Calculated properties

formula, symmetry, theory, result
sodium lanthanum protactinium nitride NaLa₂PaN₄, Fmm2, r2SCAN, electron mass (along c) 0.45 m_e; electron mass (along a) 0.47 m_e; electron mass (along b) 38 m_e
Ta₄Nb₃Au₂ intermetallic, C2/m, r2SCAN, states at the Fermi level 0.84 per eV per atom
calcium osmium bromide CaOsBr₆, C2/m, r2SCAN+rVV10, volume 34 Å³ per atom
potassium lithium magnesium sulfide KLiMgS₂, C2/m, r2SCAN, nearest neighbours (Li–S) 2.41 Å; nearest neighbours (Mg–S) 2.43 Å; nearest neighbours (K–S) 3.13 Å
rubidium lithium tin chloride RbLiSnCl₄, P2₁/m, r2SCAN+rVV10, quadrupole coupling size (Li) 0.091 MHz; highest NQR line (Li) 0.047 MHz; field gradient Vzz (Sn) -9.13 ×10²¹ V/m²; field gradient's asymmetry (Sn) 0.68
LaCu3O4, Pm-3n, r2SCAN+U, field gradient Vzz (La) 0.00 ×10²¹ V/m²; field gradient Vzz (Cu) 3.56 ×10²¹ V/m²; field gradient's asymmetry (Cu) 0.00; quadrupole coupling size (Cu) 18.9 MHz; highest NQR line (Cu) 9.47 MHz; field gradient Vzz (O) -8.11 ×10²¹ V/m²
thallium chromium fluoride TlCrF₄, C2/c, r2SCAN+U, elastic constant (C44) 54.5 GPa; elastic constant (C55) 15.2 GPa; elastic constant (C66) 25.9 GPa; elastic constant (C15) 15.4 GPa; elastic constant (C25) -5.6 GPa; elastic constant (C35) -9.4 GPa
hafnium zirconium zinc nitride HfZrZnN, Cmcm, r2SCAN, computed band gap 0.0 eV
ZrIn2Sb, P4mm, r2SCAN, colour CIELAB (L*) 82; colour CIELAB (a*) 2; colour CIELAB (b*) 3; colour CIELAB (C*) 4
C₂H₇IN₆, Pna2₁, r2SCAN+rVV10, "electrons per atom (filled shells, C 2p) 2.4; band centre from the valence band top (filled shells, C 2p) -6.11 eV; electrons per atom (filled shells, H 1s) 0.5; band centre from the valence band top (filled shells, H 1s) -6.89 eV; electrons per atom (filled shells, N 2p) 3.1; band centre from the valence band top (filled shells, N 2p) -5.72 eV"
barium hafnium tantalum oxide Ba₃HfTa₄O₁₅, Pc, r2SCAN, "electrons per atom (filled shells, Ba 5p) 5.9; band centre from the valence band top (filled shells, Ba 5p) -10.73 eV; electrons per atom (filled shells, Hf 5d) 1.7; band centre from the valence band top (filled shells, Hf 5d) -2.99 eV; electrons per atom (filled shells, Ta 5d) 2.3; band centre from the valence band top (filled shells, Ta 5d) -3.89 eV"
Y₃Mg₁₁ intermetallic, Immm, r2SCAN, electrons outside the atoms per formula unit 0.74
BaAg₃Sn intermetallic, Imma, r2SCAN, nearest neighbours (Ag–Sn) 2.76 Å; nearest neighbours (Ag–Ag) 2.84 Å; nearest neighbours (Ba–Ag) 3.47 Å
titanium oxide TiO, Pmm2, r2SCAN+U, magnetic moment 0.0 μB per atom
delta-WN, -, r2SCAN, resistivity times mean free path along worst axis 5.34 ×10⁻¹⁶ Ω m²
CaPd₂Sn intermetallic, Pmmn, r2SCAN, bulk modulus 50 GPa